r²SCAN predicts that the (101) facet of triclinic Pt16Pd4As5Se11 (#1) has a γ_surf of 0.94 J/m^2.
r²SCAN gives the (21-3) facet of triclinic Ti4Sc7N12 (#2) a γ_surf of 1.28 J/m^2.
r²SCAN predicts that the (100) surface of La3Sc2Al3O12 (Ia-3d) (remark: may be polar) has a γ_surf of 1.67 J/m^2.
r²SCAN predicts that the (211) facet of tetragonal La2SrO4 (#122) has a γ_surf of 0.98 J/m^2.
r²SCAN predicts that the (110) facet of tetragonal In2Pd5Li2 (#123) has a γ_surf of 1.14 J/m^2.
r²SCAN predicts that the (131) facet of orthorhombic Cr5C4N (#38) (without spin polarization) has a γ_surf of 3.95 J/m^2.
r²SCAN+rVV10 predicts that the (111) facet of monoclinic Ga4O2F10 (#12) (remark: may be polar) has a γ_surf of 0.84 J/m^2.
r²SCAN gives the (11-20) facet of rhombohedral Sn3LaKSe5 (#160) a γ_surf of 0.40 J/m^2.